First-principles data

Heusler MnNi₂Sn (space group Fm3̄m) by DFT-PBE => N(E) within ~0.2 eV of EF 0.655 states/eV per atom, mean Fermi speed 4.509 10⁵ m/s, degree of spin polarisation around EF -27.31 %, maximum atom-resolved spin moment 3.566 μ_B
titanium monosilicide (TiSi) (space group Cmmm), (001)-plane biaxial strain: +2%, cell clamped out of plane by DFT (LDA) => N(E) within ~0.2 eV of EF 0.555 states/eV per atom, ΔE vs. the undeformed cell 10.71 meV atom⁻¹, mean in-plane stress σ∥ (positive = tensile) 5.840 GPa
HfV (space group P6̄m2) by DFT-PBEsol => N(E) within ~0.2 eV of EF 1.412 states/eV per atom, mean Fermi speed 2.388 10⁵ m/s, degree of spin polarisation around EF 45.88 %, maximum atom-resolved spin moment 0.958 μ_B
LiSn₂As₂ (space group R3̄m) by DFT-r2SCAN => N(E) within ~0.2 eV of EF 0.294 states/eV per atom